We ran r²SCAN on orthorhombic YPdAl(001) (slab thickness = 3.8 Å) and found that its density of states N(E) averaged over approximately EF ± 0.2 eV is 0.771 states/eV per atom.

When LaPt2B2C(100) in I4/mmm (slab thickness = 5.8 Å) is calculated with r²SCAN, the density of states N(E) averaged over approximately EF ± 0.2 eV is 0.494 states/eV per atom.

When HfZrSeTe3 in Cm is calculated with rVV10, the density of states N(E) averaged over approximately EF ± 0.2 eV is 0.220 states/eV per atom, the Voigt–Reuss–Hill shear modulus is 19.19 GPa, the E_Hill is 47.22 GPa and the Poisson's ratio from the Hill-averaged bulk and shear moduli is 0.230.

We ran MS-PBEl on PdZn5(10-10) in P-62m (slab thickness = 16.3 Å) and found that its density of states N(E) averaged over approximately EF ± 0.2 eV is 0.202 states/eV per atom.

When the (100) surface of Ba2TaAs3 in Cmcm (19.2 Å film) is calculated with SG4 (remark: doubtful), the density of states N(E) averaged over approximately EF ± 0.2 eV is 0.291 states/eV per atom.

We ran HSE06 on the (100) surface of PtAu3 in I4/mmm (4.1 Å film) and found that its density of states N(E) averaged over approximately EF ± 0.2 eV is 0.413 states/eV per atom.

When PtNi2Cu3 in Cm is calculated with PBEsol, the density of states N(E) averaged over approximately EF ± 0.2 eV is 1.040 states/eV per atom, the Voigt–Reuss–Hill shear modulus is 74.97 GPa, the E_Hill is 200.7 GPa, the Poisson's ratio from the Hill-averaged bulk and shear moduli is 0.338, the aggregate compressional wave velocity VP is 5.079 km/s and the transverse acoustic velocity vT in polycrystalline form is 2.510 km/s.

We ran r²SCAN on a slab model of the (110) surface of MnPtCuAl (about 11 Å thick, with indium in place of the outermost aluminum) and found that its density of states N(E) averaged over approximately EF ± 0.2 eV is 0.416 states/eV per atom, its near-EF spin polarization is -15.49 % and its largest atomic spin magnetic moment is 4.191 Bohr magnetons.

We ran SOGGA on NiAuSn6 in R-3 and found that its density of states N(E) averaged over approximately EF ± 0.2 eV is 0.415 states/eV per atom.

When Pt3TeS2Se3 in Cm is calculated with r2SCAN+D3(BJ), the density of states N(E) averaged over approximately EF ± 0.2 eV is 0.103 states/eV per atom.

We ran vdW-DF2 on Ta5Mo4Ni(110) in P4/mmm (slab thickness = 9.0 Å) and found that its density of states N(E) averaged over approximately EF ± 0.2 eV is 0.845 states/eV per atom.

When Sn3Ge5C2(010) in Imm2 (slab thickness = 7.7 Å) is calculated with PBEsol, the density of states N(E) averaged over approximately EF ± 0.2 eV is 0.303 states/eV per atom.

We ran r²SCAN on a slab model of the (101) surface of TaCu (slab thickness ca. 10 Å, Miller indices {221} in the underlying cubic lattice, Al substitution at the outermost Cu positions) and found that its density of states N(E) averaged over approximately EF ± 0.2 eV is 0.773 states/eV per atom.

When LuPo in Fm-3m is calculated with HSE06, the density of states N(E) averaged over approximately EF ± 0.2 eV is 0.598 states/eV per atom and the mean Fermi velocity ⟨vF⟩ is 7.860 10⁵ m/s.

When La3RhAl3Ge2(10-10) in P-62m (slab thickness = 18.7 Å) is calculated with mBEEF, the density of states N(E) averaged over approximately EF ± 0.2 eV is 0.435 states/eV per atom.

When AuSn2Sb(11-20) in R-3m (slab thickness = 8.4 Å) is calculated with r2SCAN+SOC, the density of states N(E) averaged over approximately EF ± 0.2 eV is 0.430 states/eV per atom.